Computed values

r2SCAN predicts that monoclinic Be2CuF6 in C2/m (remark: the magnetic order is undecided) has a largest atomic moment of 0.76 μB, a magnetisation of 0.10 T and a lead of parallel spins over the best other order of 0.0 meV per magnetic atom. r2SCAN gives Cs2MgSn3O8 in R-3m a computed least direct gap of 3.61 eV. r2SCAN+D4 gives orthorhombic FOSc in Cmcm a formation energy of -4.0 eV per atom. r2SCAN gives orthorhombic As2CuMn2Na in Pmmn a volume of 19 Å³ per atom. PBE gives wurtzite-stannite CdCu2GeS4 in Pmn2_1 a formation energy of -0.4 eV per atom. r2SCAN predicts that CeBeN2 in Cmcm has a computed least direct gap of 0.49 eV. r2SCAN predicts that patronite S4V has a magnetic moment of 0.0 μB per atom. PBE gives orthorhombic BaCs2Te2 in Cmc2_1 a volume of 57 Å³ per atom. r2SCAN predicts that cubic GaNbOs2 in Fm-3m has a density of 15.10 g/cm³, a cohesive energy of 6.69 eV/atom and a states at Fermi level of 0.065 per eV per atom. r2SCAN gives cubic B6Ni20Np3 in Fm-3m a density of 10.44 g/cm³, an energy above competing phases of 33 meV/atom, a cohesive energy of 5.23 eV/atom and a states at Fermi level of 0.54 per eV per atom. r2SCAN predicts that Mo2NiB2 in Immm has a bulk modulus of 315 GPa. r2SCAN predicts that orthorhombic F4KU in Pnma has a formation energy of -3.7 eV per atom.